First-principles data

With r²SCAN+U, we obtain for ludwigite Ni2MnO2(BO3) an O 2p orbital occupancy per atom of 5.1 and a centroid of the occupied O 2p PDOS (E_VBM = 0) of -4.20 eV.
Calculations on brannerite-type copper(II) metavanadate (space group C2/m, No. 12) with r²SCAN+U yield a Cu 3d orbital occupancy per atom of 9.1, a centroid of the occupied Cu 3d PDOS (E_VBM = 0) of -3.23 eV, a V 3d orbital occupancy per atom of 2.9, a centroid of the occupied V 3d PDOS (E_VBM = 0) of -3.38 eV, an O 2p orbital occupancy per atom of 4.8 and a centroid of the occupied O 2p PDOS (E_VBM = 0) of -2.55 eV.
Calculations on trigonal ScZrCSe (space group P-3m1, No. 164) with DFT-r2SCAN yield a Se 4p orbital occupancy per atom of 4.7 and a selenium 4p band centre (filled states only, Fermi level at zero) of -4.27 eV.
Calculations on La2RuAg (space group Amm2) with DFT-r2SCAN yield a La 5d orbital occupancy per atom of 2.2, a lanthanum 5d band centre (filled states only, Fermi level at zero) of -2.00 eV, a La 4f orbital occupancy per atom of 0.2, a lanthanum 4f band centre (filled states only, Fermi level at zero) of -1.77 eV, a Ru 4d orbital occupancy per atom of 7.4 and a ruthenium 4d band centre (filled states only, Fermi level at zero) of -1.99 eV.
Calculations on monoclinic Sr3PtIn3 (space group C2/m, No. 12) with DFT-r2SCAN yield a Pt 5d orbital occupancy per atom of 9.2, a platinum 5d band centre (filled states only, Fermi level at zero) of -3.03 eV, an In 5s orbital occupancy per atom of 1.5, an indium 5s band centre (filled states only, Fermi level at zero) of -5.31 eV, an In 5p orbital occupancy per atom of 2.6 and an indium 5p band centre (filled states only, Fermi level at zero) of -1.72 eV.
Calculations on cubic Sc12Ni6P (space group Im-3, No. 204) with DFT-r2SCAN yield a Sc 3d orbital occupancy per atom of 1.9, a scandium 3d band centre (filled states only, Fermi level at zero) of -1.50 eV, a Ni 3d orbital occupancy per atom of 8.9, a nickel 3d band centre (filled states only, Fermi level at zero) of -2.22 eV, a P 3p orbital occupancy per atom of 4.2 and a phosphorus 3p band centre (filled states only, Fermi level at zero) of -3.49 eV.
Calculations on hexagonal Y6In2Ga (space group P-62m, No. 189) with DFT-r2SCAN yield an Y 4d orbital occupancy per atom of 1.9, an yttrium 4d band centre (filled states only, Fermi level at zero) of -1.24 eV, an In 5s orbital occupancy per atom of 1.2, an indium 5s band centre (filled states only, Fermi level at zero) of -5.51 eV, an In 5p orbital occupancy per atom of 2.6 and an indium 5p band centre (filled states only, Fermi level at zero) of -1.41 eV.
Calculations on Mn3Ni9Ga3Al (space group Pm-3m) with DFT-r2SCAN yield a Ga 4p orbital occupancy per atom of 2.8, a gallium 4p band centre (filled states only, Fermi level at zero) of -4.19 eV, an Al 3p orbital occupancy per atom of 2.8 and an aluminum 3p band centre (filled states only, Fermi level at zero) of -3.95 eV.
Calculations on tetragonal SrCuGa2Al (space group I-4m2, No. 119) with DFT-r2SCAN yield a Cu 3d orbital occupancy per atom of 9.7, a copper 3d band centre (filled states only, Fermi level at zero) of -2.97 eV, a Ga 4s orbital occupancy per atom of 1.2, a gallium 4s band centre (filled states only, Fermi level at zero) of -6.58 eV, a Ga 4p orbital occupancy per atom of 2.7 and a gallium 4p band centre (filled states only, Fermi level at zero) of -2.45 eV.
With DFT-r2SCAN, we obtain for Ca6Ag5Sn (space group Immm) an Ag 4d orbital occupancy per atom of 9.9, a silver 4d band centre (filled states only, Fermi level at zero) of -4.92 eV, a Sn 5s orbital occupancy per atom of 1.7, a tin 5s band centre (filled states only, Fermi level at zero) of -7.07 eV, a Sn 5p orbital occupancy per atom of 4.2 and a tin 5p band centre (filled states only, Fermi level at zero) of -1.58 eV.
Calculations on monoclinic Ba4GeSb (space group C2/c, No. 15) with DFT-r2SCAN yield a Sb 5s orbital occupancy per atom of 1.8, an antimony 5s band centre (filled states only, Fermi level at zero) of -8.99 eV, a Sb 5p orbital occupancy per atom of 4.9 and an antimony 5p band centre (filled states only, Fermi level at zero) of -2.25 eV.
Calculations on trigonal Mg7In4Sn (space group P-3m1, No. 164) with DFT-r2SCAN yield a Sn 5p orbital occupancy per atom of 3.3 and a tin 5p band centre (filled states only, Fermi level at zero) of -3.13 eV.
Calculations on monoclinic MgPd3Sn (space group C2/c, No. 15) with DFT-r2SCAN yield a Pd 4d orbital occupancy per atom of 9.5, a palladium 4d band centre (filled states only, Fermi level at zero) of -3.04 eV, a Sn 5s orbital occupancy per atom of 1.4, a tin 5s band centre (filled states only, Fermi level at zero) of -8.34 eV, a Sn 5p orbital occupancy per atom of 3.0 and a tin 5p band centre (filled states only, Fermi level at zero) of -3.81 eV.
With DFT-r2SCAN, we obtain for tetragonal ScNi2Si2 (space group P4/nmm, No. 129) a Sc 3d orbital occupancy per atom of 1.9, a scandium 3d band centre (filled states only, Fermi level at zero) of -2.30 eV, a Ni 3d orbital occupancy per atom of 8.9, a nickel 3d band centre (filled states only, Fermi level at zero) of -2.65 eV, a Si 3p orbital occupancy per atom of 3.1 and a silicon 3p band centre (filled states only, Fermi level at zero) of -4.00 eV.
With DFT-r2SCAN, we obtain for tetragonal Ca5AuIn4 (space group P4/mmm, No. 123) an Au 5d orbital occupancy per atom of 9.8, a gold 5d band centre (filled states only, Fermi level at zero) of -4.39 eV, an In 5s orbital occupancy per atom of 1.6, an indium 5s band centre (filled states only, Fermi level at zero) of -5.32 eV, an In 5p orbital occupancy per atom of 2.8 and an indium 5p band centre (filled states only, Fermi level at zero) of -1.62 eV.
With r²SCAN+U, we obtain for monoclinic Cu2PuO2(PO4)2 (space group C2/m, No. 12) a P 3p orbital occupancy per atom of 1.0, a centroid of the occupied P 3p PDOS (E_VBM = 0) of -5.23 eV, an O 2p orbital occupancy per atom of 4.8 and a centroid of the occupied O 2p PDOS (E_VBM = 0) of -3.06 eV.
With DFT-r2SCAN, we obtain for Y4Rh3Zn (space group Pmmm) an Y 4d orbital occupancy per atom of 2.1, an yttrium 4d band centre (filled states only, Fermi level at zero) of -2.26 eV, a Rh 4d orbital occupancy per atom of 8.4, a rhodium 4d band centre (filled states only, Fermi level at zero) of -2.38 eV, a Zn 3d orbital occupancy per atom of 9.9 and a zinc 3d band centre (filled states only, Fermi level at zero) of -7.42 eV.
Calculations on triclinic TeSO5 (space group P-1, No. 2) with r²SCAN+rVV10 yield a Te 5s orbital occupancy per atom of 1.5, a centroid of the occupied Te 5s PDOS (E_VBM = 0) of -8.29 eV, a Te 5p orbital occupancy per atom of 1.8, a centroid of the occupied Te 5p PDOS (E_VBM = 0) of -5.22 eV, a S 3p orbital occupancy per atom of 1.2 and a centroid of the occupied S 3p PDOS (E_VBM = 0) of -6.04 eV.
With DFT-r2SCAN, we obtain for Mg3RuAg2In3 (space group P-62m) an In 5p orbital occupancy per atom of 2.7 and an indium 5p band centre (filled states only, Fermi level at zero) of -3.04 eV.
Calculations on monoclinic Ba2Rh2Sn (space group C2/c, No. 15) with DFT-r2SCAN yield a Ba 5p orbital occupancy per atom of 5.9, a barium 5p band centre (filled states only, Fermi level at zero) of -13.54 eV, a Rh 4d orbital occupancy per atom of 8.7, a rhodium 4d band centre (filled states only, Fermi level at zero) of -1.76 eV, a Sn 5s orbital occupancy per atom of 1.6 and a tin 5s band centre (filled states only, Fermi level at zero) of -7.45 eV.
With DFT-r2SCAN, we obtain for Sr2Au4ZnGe3 (space group P-4m2) an Au 5d orbital occupancy per atom of 9.7, a gold 5d band centre (filled states only, Fermi level at zero) of -5.11 eV, a Zn 3d orbital occupancy per atom of 10, a zinc 3d band centre (filled states only, Fermi level at zero) of -7.68 eV, a Ge 4s orbital occupancy per atom of 1.7 and a germanium 4s band centre (filled states only, Fermi level at zero) of -8.66 eV.
With DFT-r2SCAN, we obtain for rhombohedral La3MgRh8 (space group R3m, No. 160) a La 5d orbital occupancy per atom of 2.3, a lanthanum 5d band centre (filled states only, Fermi level at zero) of -2.57 eV, a La 4f orbital occupancy per atom of 0.2, a lanthanum 4f band centre (filled states only, Fermi level at zero) of -1.75 eV, a Rh 4d orbital occupancy per atom of 8.3 and a rhodium 4d band centre (filled states only, Fermi level at zero) of -2.29 eV.
Calculations on IrPdSi2 (space group Pmc21) with DFT-r2SCAN yield an Ir 5d orbital occupancy per atom of 8.1, an iridium 5d band centre (filled states only, Fermi level at zero) of -3.85 eV, a Pd 4d orbital occupancy per atom of 9.2, a palladium 4d band centre (filled states only, Fermi level at zero) of -4.47 eV, a Si 3p orbital occupancy per atom of 2.7 and a silicon 3p band centre (filled states only, Fermi level at zero) of -4.59 eV.
Calculations on rhombohedral Cs5AgSb2 (space group R-3m, No. 166) with r²SCAN+rVV10 yield a Sb 5p orbital occupancy per atom of 4.7 and a centroid of the occupied Sb 5p PDOS (E_VBM = 0) of -0.72 eV.